Within r²SCAN, monoclinic Pt₅Ge (space group C2/m, monoclinic) is found to have a mean Bader effective charge QB of Pt of -0.18 e and a mean Bader effective charge QB of Ge of 0.91 e.

Cs2Co2PtSe4 (space group Fmmm) was studied in r2SCAN+rVV10, where its mean Bader effective charge QB of Cs equals 0.78 e, its mean Bader effective charge QB of Co equals 0.53 e, its mean Bader effective charge QB of Pt equals -0.17 e and its mean Bader effective charge QB of Se equals -0.61 e.

Within r²SCAN, NbCo (space group R-3m) is found to have a mean Bader effective charge QB of Nb of 0.67 e and a mean Bader effective charge QB of Co of -0.67 e.

Pu2BrF4 (space group R-3m) was studied in r2SCAN+U, where its mean Bader effective charge QB of Pu equals 2.00 e, its mean Bader effective charge QB of Br equals -0.75 e and its mean Bader effective charge QB of F equals -0.82 e.

CuCoMnSe3 (space group P21/m) was studied in r2SCAN+rVV10, where its mean Bader effective charge QB of Cu equals 0.37 e, its mean Bader effective charge QB of Co equals 0.46 e, its mean Bader effective charge QB of Mn equals 1.04 e and its mean Bader effective charge QB of Se equals -0.63 e.

tetragonal Mg₂TiZn₃ (space group P4/mmm, tetragonal) was studied in r²SCAN, where its mean Bader effective charge QB of Mg equals 1.54 e, its mean Bader effective charge QB of Ti equals 1.03 e and its mean Bader effective charge QB of Zn equals -1.37 e.

monoclinic Sr₂BiSnO₆ (space group P2₁/c, monoclinic) was studied in r²SCAN, where its mean Bader effective charge QB of Sr equals 1.63 e, its mean Bader effective charge QB of Bi equals 2.22 e, its mean Bader effective charge QB of Sn equals 2.51 e and its mean Bader effective charge QB of O equals -1.33 e.

Within r²SCAN, Ta3Nb2Al (space group Cmmm) is found to have a mean Bader effective charge QB of Ta of -0.05 e, a mean Bader effective charge QB of Nb of 0.09 e and a mean Bader effective charge QB of Al of -0.02 e.

rhombohedral Ca₃MgNi₁₄ (space group R3m, rhombohedral) was studied in r²SCAN, where its mean Bader effective charge QB of Ca equals 1.32 e, its mean Bader effective charge QB of Mg equals 1.56 e and its mean Bader effective charge QB of Ni equals -0.39 e.

monoclinic Sb₂I₂F₁₁ (space group C2, monoclinic) was studied in r2SCAN+rVV10, where its mean Bader effective charge QB of Sb equals 3.39 e, its mean Bader effective charge QB of I equals 0.49 e and its mean Bader effective charge QB of F equals -0.71 e.

Within r²SCAN, rhombohedral RbNi₂S₃ (space group R-3m, rhombohedral) is found to have a mean Bader effective charge QB of Rb of 0.82 e, a mean Bader effective charge QB of Ni of 0.57 e and a mean Bader effective charge QB of S of -0.65 e.

Within r²SCAN, Ba2AlSi (space group P21/m) is found to have a mean Bader effective charge QB of Ba of 1.11 e, a mean Bader effective charge QB of Al of -0.08 e and a mean Bader effective charge QB of Si of -2.14 e.

Co2RhSn3 (space group Cmmm) was studied in r²SCAN, where its mean Bader effective charge QB of Co equals -0.12 e, its mean Bader effective charge QB of Rh equals -0.83 e and its mean Bader effective charge QB of Sn equals 0.36 e.

C9H16BNS (space group Cc) was studied in r2SCAN+rVV10, where its mean Bader effective charge QB of C equals 0.04 e, its mean Bader effective charge QB of H equals -0.03 e, its mean Bader effective charge QB of B equals 1.91 e, its mean Bader effective charge QB of N equals -1.25 e and its mean Bader effective charge QB of S equals -0.52 e.

monoclinic NaAlGe₂O₆ (space group C2/c, monoclinic) was studied in r²SCAN, where its mean Bader effective charge QB of Na equals 0.89 e, its mean Bader effective charge QB of Al equals 2.57 e, its mean Bader effective charge QB of Ge equals 2.54 e and its mean Bader effective charge QB of O equals -1.42 e.

orthorhombic Ta₃O₇F (space group Cmmm, orthorhombic) was studied in r²SCAN, where its mean Bader effective charge QB of Ta equals 3.08 e, its mean Bader effective charge QB of O equals -1.22 e and its mean Bader effective charge QB of F equals -0.73 e.

Within r2SCAN+rVV10, rhombohedral thallium antimony telluride (TlSbTe₂) (space group R-3m, rhombohedral) is found to have a mean Bader effective charge QB of Tl of 0.42 e, a mean Bader effective charge QB of Sb of 0.66 e and a mean Bader effective charge QB of Te of -0.54 e.

Within r²SCAN, ZrRh2Cu (space group P4/mmm) is found to have a mean Bader effective charge QB of Zr of 1.71 e, a mean Bader effective charge QB of Rh of -0.79 e and a mean Bader effective charge QB of Cu of -0.12 e.

GdSi2 (space group I41/amd) was studied in r²SCAN, where its mean Bader effective charge QB of Gd equals 1.48 e and its mean Bader effective charge QB of Si equals -0.74 e.

Within r2SCAN+rVV10, Cs2MnSnTe4 (space group Fddd) is found to have a mean Bader effective charge QB of Cs of 0.79 e, a mean Bader effective charge QB of Mn of 0.93 e, a mean Bader effective charge QB of Sn of 0.74 e and a mean Bader effective charge QB of Te of -0.81 e.

cubic ScIrPdSn (space group F-43m, cubic) was studied in r²SCAN, where its mean Bader effective charge QB of Sc equals 1.62 e, its mean Bader effective charge QB of Ir equals -1.49 e, its mean Bader effective charge QB of Pd equals -0.68 e and its mean Bader effective charge QB of Sn equals 0.55 e.

orthorhombic strontium zirconate (SrZrO₃) (space group Pnma, orthorhombic) was studied in r²SCAN, where its mean Bader effective charge QB of Sr equals 1.62 e, its mean Bader effective charge QB of Zr equals 2.65 e and its mean Bader effective charge QB of O equals -1.42 e.

Within r²SCAN, La3CoIn3Si2 (space group P-62m) is found to have a mean Bader effective charge QB of La of 1.35 e, a mean Bader effective charge QB of Co of -0.66 e, a mean Bader effective charge QB of In of -0.22 e and a mean Bader effective charge QB of Si of -1.37 e.

Within r²SCAN, rhombohedral PdAu₂Sn₃ (space group R-3c, rhombohedral) is found to have a mean Bader effective charge QB of Pd of -0.56 e, a mean Bader effective charge QB of Au of -0.74 e and a mean Bader effective charge QB of Sn of 0.68 e.